We ran r2SCAN+rVV10 on a shorted capacitor of tetragonal (P42/nmc) Hf0.5Zr0.5O2 (100) between O-ended RuO2(100) electrodes (8 cation planes thick, ordered alloy, clamped to the polar phase's lattice, pseudocubic indices, fourfold axis in the plane along the polar phase's long axis, rutile RuO2 strained to fit the film, abrupt single-domain model, at the wider of its two interfaces) (remark: not checked against measurements; an electrode reconstructed; the film reconstructed here) and found that its areal number density of film Zr to electrode Ru contacts is 10.1 per nm², its shortest Zr(film)–Ru(electrode) distance is 2.94 Å and its avg. contact length, film Zr to electrode Ru is 3.53 Å.